DFT results

| compound | symmetry | system | method | result |
|---|---|---|---|---|
| BaMgGa3(100) surface | #119 | 6.8 Å slab | r2SCAN | specific surface energy 0.89 J/m^2 |
| CsRb2LaF6(010) surface | #12 | 14.0 Å slab | HSEsol | calculated smallest direct gap 6.971 eV |